First-principles data

crystal & case & theory & remark & work function with the adsorbate [eV] \\
\hline
bare (0001)-oriented ruthenium surface & reacted MeSH (split into CH3S (on Ru) and H (on Ru)), adsorbed at a surface density of 0.99 × 10¹⁴ per cm² & r²SCAN on r²SCAN+rVV10 geometries & other products may be lower & 4.21 \\
Mo(110), with half a layer of O in threefold hollows (2×1) & reacted XeF2 (split into Xe (with no bond to the surface) and 2 × F (on Mo)), coverage 0.89 per nm² & r²SCAN on r²SCAN+rVV10 geometries & other products may be lower & 5.25 \\
bare Ir(111) & reacted SiHCl3 (split into Cl2Si (on Ir), H (on Ir) and Cl (on Ir)), coverage 0.98 per nm² & r²SCAN on r²SCAN+rVV10 geometries & other products may be lower & 5.24 \\